DFT results

formula & symmetry & case & functional & result & experiment \\
\hline
Cu5Sc5O13 & P1 & - & r2SCAN & magnetization M 0.00 μ_B/atom & - \\
tin tungsten oxide (Sn3WO6) & No. 15 & carriers: electrons & HSE06 & HSE06 electron effective mass along the lightest direction 0.44 m₀; maximum eigenvalue of the electron effective mass tensor at the HSE06 level 1.72 m₀; assured electron density-of-states effective mass (HSE06) 0.60 m₀; electron Fermi-surface complexity factor calculated with the HSE06 hybrid functional 1.9; assured n-type complexity factor calculated with the HSE06 hybrid functional 0.9; smallest HSE06-calculated vertical energy difference between the electron band and the next band near the CB edge 0.04 eV & - \\
Zn4BeS5 & I-4 & - & HSE06 & calculated lowest direct bandgap 3.80 eV; mass density 3.83 g/cm^3; E_hull (compound itself excluded from the hull) 12 meV per atom & - \\
Ca4GeSiO8 & No. 216 & - & HSE06 & mean atomic volume 12.5 Å^3/atom & - \\
Sc2Pt3Si5 & Cmc21 & (100) surface & r2SCAN & work function 4.39 eV & - \\
ScPd2In4 intermetallic & No. 123 & - & r2SCAN & heat of formation -0.58 eV atom⁻¹ & - \\
Hf5TaGe4 & P4/m & - & r2SCAN & B0 154 GPa & - \\
scandium rhodium boride (Sc3Rh5B2) & No. 127 & - & r2SCAN & heat of formation -0.94 eV atom⁻¹ & - \\
Sc2S5O13 & No. 2 & - & r2SCAN+rVV10 & mean atomic volume 12.8 Å^3/atom & - \\
AgPS & No. 62 & - & QSGW with the vertex & vertex-corrected QSGW band gap 1.20 eV; Eg^dir (QSGW + vertex) 1.43 eV & - \\
Pd7Au5 intermetallic & No. 115 & (113) facet & r2SCAN & work function 5.31 eV & - \\
silver zinc indium oxide (AgZn2InO4) & No. 121 & - & HSE06 & calculated lowest direct bandgap 1.17 eV & - \\
scandium mercury nitride (Sc3HgN) & No. 221 & (310) facet & r2SCAN & work function 3.07 eV & - \\
PdB2O4 & No. 122 & - & r2SCAN & G 119 GPa; elastic modulus (E) 299 GPa & - \\
LaCuIn4 & Cmcm & - & r2SCAN & magnetization M 0.00 μ_B/atom & - \\
PdGa6 intermetallic & No. 63 & (350) facet & r2SCAN & specific surface energy 0.63 J/m^2 & - \\
Ba7Ca2Mn3V2O20 & No. 166 & - & r2SCAN+U & B0 96 GPa & - \\
scandium uranium nitride (Sc3UN4) & No. 65 & - & r2SCAN & magnetization M 0.00 μ_B/atom & - \\
SrMg16Al12 intermetallic & No. 217 & - & r2SCAN & heat of formation -0.04 eV atom⁻¹ & - \\
Ti3TaIn2C2 & P3m1 & - & r2SCAN+rVV10 & mass density 8.03 g/cm^3; E_hull (compound itself excluded from the hull) 1 meV per atom; cohesive energy 6.23 eV atom⁻¹; density of states at the Fermi energy 0.33 per eV per atom & - \\
hexagonal yttrium oxysulfide & - & - & r2SCAN & mass density 4.89 g/cm^3; E_hull (compound itself excluded from the hull) -105 meV per atom; cohesive energy 6.89 eV atom⁻¹ & density 4.9 g/cm³ (Tb-activated phosphor) \\
Be8HgCd7Ge16P32 & No. 82 & - & r2SCANh & mean atomic volume 19.8 Å^3/atom & - \\
barium ruthenium tungsten oxide (Ba12Ru3WO28) & No. 2 & - & HSE06 & calculated lowest direct bandgap 0.65 eV & - \\
Y2Ni3Si5 & Ibam & - & r2SCAN & mass density 5.52 g/cm^3; E_hull (compound itself excluded from the hull) -3 meV per atom; cohesive energy 5.36 eV atom⁻¹; density of states at the Fermi energy 0.25 per eV per atom & - \\